First-principles data

Cleavage fracture on a (100) plane decorated with Ir_Cu substitutional defects in Cu [Fm$\bar{3}$m, #225] (3.92 Ir atoms/nm² (1 per 4 primitive surface cells), charge-neutral supercell, cleaved between atomic layers 1.79 Å apart) was studied in r2SCAN meta-GGA, where its traction at a rigid opening displacement of 0.25 Å equals 20.6 GPa, its traction at a rigid opening displacement of 0.45 Å equals 26.2 GPa, its traction at a rigid opening displacement of 0.56 Å equals 26.8 GPa, its traction at a rigid opening displacement of 0.65 Å equals 26.4 GPa, its traction at a rigid opening displacement of 0.9 Å equals 22.7 GPa and its traction at a rigid opening displacement of 1.4 Å equals 13.8 GPa.
Cleavage fracture on a (10$\bar{1}$0) plane decorated with C_N substitutional defects in NTa [P$\bar{6}$m2, #187] (WC structure type, 2.95 C/nm² = 1 per 4 primitive 2D cells, no net cell charge, interplanar spacing at the cut 1.70 Å, terminations N and Ta on the two faces) was studied in r2SCAN meta-GGA (remark: r2SCAN probably overstates the clean faces' magnetism; the guest affects this cut only indirectly), where its traction at a rigid opening displacement of 2.2 Å equals 4.02 GPa.
Within r2SCAN meta-GGA, (111) cleavage of AlIr [Pm$\bar{3}$m, #221] (cleaved between atomic layers 0.86 Å apart, one surface Al-terminated and the other Ir-terminated) (remark: r2SCAN probably overstates the clean faces' magnetism) is found to have a traction at a rigid opening displacement of 1.4 Å of 21.8 GPa, a traction at a rigid opening displacement of 1.9 Å of 12.6 GPa, a traction at a rigid opening displacement of 2.6 Å of 4.53 GPa and a traction at a rigid opening displacement of 3.6 Å of 1.19 GPa.
Cleavage fracture on a (001) plane decorated with Al_Mo substitutional defects in MoSi$_{2}$ [I4/mmm, #139] (C11b-type structure, Al coverage 2.44 nm⁻² (1 per 4 in-plane primitive cells), neutral supercell, cut across a 1.33 Å interplanar gap, both faces Si-terminated) was studied in r2SCAN meta-GGA, where its traction at a rigid opening displacement of 0.25 Å equals 25.2 GPa, its traction at a rigid opening displacement of 0.45 Å equals 31.4 GPa, its traction at a rigid opening displacement of 0.54 Å equals 31.9 GPa, its traction at a rigid opening displacement of 0.65 Å equals 31.3 GPa, its traction at a rigid opening displacement of 0.9 Å equals 27.4 GPa and its traction at a rigid opening displacement of 1.4 Å equals 14.6 GPa.